DFT results

Compound & Space group & Case & Functional & Remark & ⁹¹Zr dipolar hyperfine term T (A∥ = a$_{iso}$ + 2T) [MHz] \\
\hline
monoclinic zirconia & - & oxygen divacancy, charge -1, spin 1/2, on the O site with 4 Zr at a mean 2.21 Å and the O site with 4 Zr at a mean 2.21 Å, about Ci symmetry, nucleus: Zr with 7 O at 2.03 to 2.29 Å, 3.93 Å from the atom with the most spin, mean of 2 alike & DD-PBE0 on HSE06 geometries & hardly checked against measurements for such a metal; the orbital term is left out, and may be large; the isotropic part lacks core polarization & -0.18 \\
HZO & Pc & complex of a vacancy on the O sublattice and a N substitutional on O, polar orthorhombic phase, Hf and Zr in alternate (001) planes, charge 0, spin 1/2, on the O site with 1 Hf and 2 Zr at a mean 2.11 Å and the O site with 2 Hf and 2 Zr at a mean 2.19 Å, about C1 symmetry, nucleus: Zr with 5 O at 2.04 to 2.26 Å and 1 N at 2.07 Å, 3.93 Å from the atom with the most spin & DD-PBE0 on HSE06 geometries & the isotropic part lacks core polarization & -6.59 \\